DFT results

Tl₂HgGeTe₄ (space group I4̄2m) by r²SCAN+rVV10 → phonon band centre 83 1/cm, θD (from mean phonon frequency) 159 K, largest gap in the phonon spectrum 71 1/cm, vibrational energy at 0 K 15.5 meV atom⁻¹, constant-volume specific heat (Cv, 298 K) 0.164 J/(g K)